Computed values

## ordered Hf0.8Zr0.2Ru (space group P4/mmm, tetragonal)
r²SCAN results
electronic density of states at the Fermi level N(EF): 0.18 per eV per atom

## Sc2Ni15Cu2 (space group R-3m, rhombohedral)
r²SCAN results
electronic density of states at the Fermi level N(EF): 1.02 per eV per atom

## Ba2Ga6O11 (space group Pnnm, orthorhombic)
r²SCAN results
computed smallest direct gap: 3.55 eV

## BaSr2SnS4 (space group Imma, orthorhombic)
r²SCAN+rVV10 results
zz component of the Ba electric-field-gradient tensor in its principal axis system: 1.65 ×10²¹ V/m²
barium electric field gradient (EFG) asymmetry parameter: 0.91
Ba NQCC (absolute value): 9.44 MHz
highest-frequency Ba NQR line: 5.33 MHz
zz component of the Sn electric-field-gradient tensor in its principal axis system: -0.70 ×10²¹ V/m²
tin electric field gradient (EFG) asymmetry parameter: 0.09

## C12H19Ga (space group P-1, triclinic)
r²SCAN+rVV10 results
volume: 8.7 A^3/atom

## Nb2Si (space group I4/mcm, tetragonal)
r²SCAN results
elastic tensor component C11: 317 GPa
elastic tensor component C12: 137 GPa
elastic tensor component C13: 147 GPa
elastic tensor component C33: 303 GPa
elastic tensor component C44: 128 GPa
elastic tensor component C66: 124 GPa

## YCo6Sn6 (space group P6/mmm, hexagonal)
r²SCAN results
zz component of the Y electric-field-gradient tensor in its principal axis system: -2.46 ×10²¹ V/m²
yttrium electric field gradient (EFG) asymmetry parameter: 0.00
zz component of the Co electric-field-gradient tensor in its principal axis system: 5.43 ×10²¹ V/m²
cobalt electric field gradient (EFG) asymmetry parameter: 0.88
Co NQCC (absolute value): 55.2 MHz
highest-frequency Co NQR line: 10.8 MHz

## Ca11Pd4Ag9 (space group Cmmm, orthorhombic)
r²SCAN results
nearest-neighbour bond length d(Ca–Pd): 2.88 angstrom
nearest-neighbour bond length d(Pd–Ag): 2.97 angstrom
nearest-neighbour bond length d(Ca–Ag): 3.15 angstrom